Calculations on SnGeVO<sub>6</sub> (space group P4<sub>2</sub>nm, No. 102) (300 K) with r2SCAN+U yield a wavenumber below which modes carry 50% of the heat in a polycrystal with 100 nm grains of 123 1/cm and a wavenumber below which modes carry 90% of the heat in a polycrystal with 100 nm grains of 289 1/cm. With r2SCAN, we obtain for AlB2-type holmium diboride a ħω_p,a of 5.6 eV and a ħω_p,c of 5.1 eV. Calculations on electrons in CaAg2Te2 (space group P-3m1) with HSE06+SOC yield a thermopower at 900 K for a doping level of 1e+18 cm⁻³ of -405 μV/K, a thermopower at 900 K for a doping level of 1e+19 cm⁻³ of -217 μV/K and a thermopower at 900 K for a doping level of 1e+20 cm⁻³ of -86 μV/K. With r2SCAN, we obtain for pentaniobium trisilicide (Nb<sub>5</sub>Si<sub>3</sub>) (space group I4/mcm, No. 140) a sum of the elastic compliance constants s<sub>11</sub> and s<sub>12</sub> at 0 K of 2.44 1/TPa, a compliance coefficient S13 (0 K) of -0.85 1/TPa and a compliance coefficient S33 (0 K) of 3.50 1/TPa.